Relaxed structures from a DFT study of MoP (P-6m2); WC-type structure, in shear on (0001) along [1-100]

They can include metastable forms, forms that only their symmetry keeps from distorting, and reference structures, such as a clean host or a free molecule. Many lattices were held, and may come from another functional.

The crystal (MoP), relaxed in r2SCAN with its shear strain held at 1.4% and its other strains free:
{"group": "Cm", "cell": {"a": 5.603, "b": 3.236, "c": 3.182, "beta": 90.8}, "sites": [["Mo", "2a", 0.4999, 0.5, 0], ["P", "2a", 0.3334, 0, 0.5]]}

The crystal (MoP), relaxed in r2SCAN with its shear strain held at 3.5% and its other strains free:
{"group": "Cm", "cell": {"a": 5.604, "b": 3.236, "c": 3.186, "beta": 92.0}, "sites": [["Mo", "2a", 0.4997, 0.5, 0], ["P", "2a", 0.3336, 0, 0.5]]}

The crystal (MoP), relaxed in r2SCAN with its shear strain held at 7% and its other strains free:
{"group": "Cm", "cell": {"a": 5.604, "b": 3.24, "c": 3.199, "beta": 93.99}, "sites": [["Mo", "2a", 0.499, 0.5, 0.0002], ["P", "2a", 0.3344, 0, 0.4998]]}

The crystal (MoP), relaxed in r2SCAN with its shear strain held at 10.5% and its other strains free:
{"group": "Cm", "cell": {"a": 5.605, "b": 3.245, "c": 3.219, "beta": 95.96}, "sites": [["Mo", "2a", 0.4975, 0.5, 0.0009], ["P", "2a", 0.3358, 0, 0.4991]]}

The crystal (MoP), relaxed in r2SCAN with its shear strain held at 14% and its other strains free:
{"group": "Cm", "cell": {"a": 5.612, "b": 3.25, "c": 3.246, "beta": 97.89}, "sites": [["Mo", "2a", 0.4952, 0.5, 0.0027], ["P", "2a", 0.3382, 0, 0.4973]]}

The crystal (MoP), relaxed in r2SCAN with its shear strain held at 21% and its other strains free:
{"group": "Cm", "cell": {"a": 5.675, "b": 3.255, "c": 3.305, "beta": 101.66}, "sites": [["Mo", "2a", 0.0126, 0, 0.9878], ["P", "2a", 0.1541, 0.5, 0.5122]]}

The crystal (MoP), relaxed in r2SCAN with its shear strain held at 19.25% and its other strains free:
{"group": "Cm", "cell": {"a": 5.651, "b": 3.254, "c": 3.291, "beta": 100.73}, "sites": [["Mo", "2a", 0.0103, 0, 0.9909], ["P", "2a", 0.1564, 0.5, 0.5091]]}

The crystal (MoP), relaxed in r2SCAN with its shear strain held at 17.5% and its other strains free:
{"group": "Cm", "cell": {"a": 5.636, "b": 3.252, "c": 3.275, "beta": 99.79}, "sites": [["Mo", "2a", 0.0082, 0, 0.9933], ["P", "2a", 0.1584, 0.5, 0.5067]]}

The crystal (MoP), relaxed in PBEsol with its shear strain held at 1.4% and its other strains free:
{"group": "Cm", "cell": {"a": 5.555, "b": 3.208, "c": 3.176, "beta": 90.8}, "sites": [["Mo", "2a", 0.4999, 0.5, 0], ["P", "2a", 0.3334, 0, 0.5]]}

The crystal (MoP), relaxed in PBEsol with its shear strain held at 3.5% and its other strains free:
{"group": "Cm", "cell": {"a": 5.554, "b": 3.208, "c": 3.179, "beta": 92.0}, "sites": [["Mo", "2a", 0.4997, 0.5, 0], ["P", "2a", 0.3336, 0, 0.5]]}

The crystal (MoP), relaxed in PBEsol with its shear strain held at 7% and its other strains free:
{"group": "Cm", "cell": {"a": 5.552, "b": 3.212, "c": 3.193, "beta": 93.99}, "sites": [["Mo", "2a", 0.4989, 0.5, 0.0002], ["P", "2a", 0.3344, 0, 0.4998]]}

The crystal (MoP), relaxed in PBEsol with its shear strain held at 10.5% and its other strains free:
{"group": "Cm", "cell": {"a": 5.548, "b": 3.218, "c": 3.215, "beta": 95.95}, "sites": [["Mo", "2a", 0.4974, 0.5, 0.0008], ["P", "2a", 0.3359, 0, 0.4992]]}

The crystal (MoP), relaxed in PBEsol with its shear strain held at 14% and its other strains free:
{"group": "Cm", "cell": {"a": 5.548, "b": 3.224, "c": 3.243, "beta": 97.88}, "sites": [["Mo", "2a", 0.495, 0.5, 0.0024], ["P", "2a", 0.3384, 0, 0.4976]]}

The crystal (MoP), relaxed in PBEsol with its shear strain held at 21% and its other strains free:
{"group": "Cm", "cell": {"a": 5.587, "b": 3.231, "c": 3.306, "beta": 101.63}, "sites": [["Mo", "2a", 0.4869, 0.5, 0.0108], ["P", "2a", 0.3464, 0, 0.4892]]}

The crystal (MoP), relaxed in PBEsol with its shear strain held at 17.5% and its other strains free:
{"group": "Cm", "cell": {"a": 5.561, "b": 3.228, "c": 3.274, "beta": 99.77}, "sites": [["Mo", "2a", 0.4914, 0.5, 0.006], ["P", "2a", 0.3419, 0, 0.494]]}

The crystal (MoP), relaxed in RPBE with its shear strain held at 1.4% and its other strains free:
{"group": "Cm", "cell": {"a": 5.639, "b": 3.256, "c": 3.207, "beta": 90.8}, "sites": [["Mo", "2a", 0.5, 0.5, 0], ["P", "2a", 0.3334, 0, 0.5]]}

The crystal (MoP), relaxed in RPBE with its shear strain held at 3.5% and its other strains free:
{"group": "Cm", "cell": {"a": 5.64, "b": 3.257, "c": 3.21, "beta": 92.0}, "sites": [["Mo", "2a", 0.4997, 0.5, 0], ["P", "2a", 0.3336, 0, 0.5]]}

The crystal (MoP), relaxed in RPBE with its shear strain held at 7% and its other strains free:
{"group": "Cm", "cell": {"a": 5.639, "b": 3.261, "c": 3.224, "beta": 93.99}, "sites": [["Mo", "2a", 0.4989, 0.5, 0.0002], ["P", "2a", 0.3344, 0, 0.4998]]}

The crystal (MoP), relaxed in RPBE with its shear strain held at 10.5% and its other strains free:
{"group": "Cm", "cell": {"a": 5.639, "b": 3.267, "c": 3.245, "beta": 95.95}, "sites": [["Mo", "2a", 0.4975, 0.5, 0.0008], ["P", "2a", 0.3358, 0, 0.4992]]}

The crystal (MoP), relaxed in RPBE with its shear strain held at 14% and its other strains free:
{"group": "Cm", "cell": {"a": 5.648, "b": 3.271, "c": 3.272, "beta": 97.88}, "sites": [["Mo", "2a", 0.4951, 0.5, 0.003], ["P", "2a", 0.3383, 0, 0.497]]}

The crystal (MoP), relaxed in RPBE with its shear strain held at 21% and its other strains free:
{"group": "Cm", "cell": {"a": 5.706, "b": 3.277, "c": 3.333, "beta": 101.65}, "sites": [["Mo", "2a", 0.0128, 0, 0.9879], ["P", "2a", 0.1539, 0.5, 0.5121]]}

The crystal (MoP), relaxed in RPBE with its shear strain held at 19.25% and its other strains free:
{"group": "Cm", "cell": {"a": 5.682, "b": 3.276, "c": 3.319, "beta": 100.72}, "sites": [["Mo", "2a", 0.0105, 0, 0.9909], ["P", "2a", 0.1562, 0.5, 0.5091]]}

The crystal (MoP), relaxed in RPBE with its shear strain held at 17.5% and its other strains free:
{"group": "Cm", "cell": {"a": 5.668, "b": 3.274, "c": 3.303, "beta": 99.78}, "sites": [["Mo", "2a", 0.4916, 0.5, 0.0067], ["P", "2a", 0.3417, 0, 0.4933]]}
